Simulation summary

We ran DFT-r2SCAN on the •Ga≡N3 defect near the interface of SiO₂ on polar-face Al₀.₂₅Ga₀.₇₅N (0.6 Å into the Al0.25Ga0.75N from interface 1, the metal face, (0001), of Al0.25Ga0.75N against SiO2, total charge 0, reaction: among the atoms of Ga-H + H2O, a step that breaks Ga-H and O-H and forms Ga-O and H-H) (remark: one path at one site in one model; a more direct path may be much lower; not checked against measurements) and found that its energy at the top of the reaction barrier, taking the isolated uncharged passivated site plus H₂O in vacuum as zero is -1.26 eV.
We ran RPBE on a Si dangling bond (backed by three Si) near the interface of HfO2 on Si(001) (0.7 Å into the Si from interface 2, the lower (001) face of Si against HfO2, total charge 0, reaction: Si-Cl + H2O → Si-OH + HCl) (remark: one path at one site in one model; an end point may not be fully relaxed; more than one step, with one saddle converged; not checked against measurements) and found that its energy at the top of the reaction barrier, taking the isolated uncharged passivated site plus H₂O in vacuum as zero is 2.02 eV.
When an AsGaIn≡As• centre near the interface of Al₂O₃ on As-terminated In₀.₅Ga₀.₅As(001) (1.4 Å into the In0.5Ga0.5As from interface 2, the lower As-terminated (001) face of In0.5Ga0.5As against Al2O3, total charge 0, reaction: As-H + H2O → As-OH + H2) is calculated with HISS (remark: one path at one site in one model; an end point may not be fully relaxed; may include a change elsewhere in the stack; more than one step, with one saddle converged; not checked against measurements), the energy at the top of the reaction barrier, taking the isolated uncharged passivated site plus H₂O in vacuum as zero is 1.50 eV.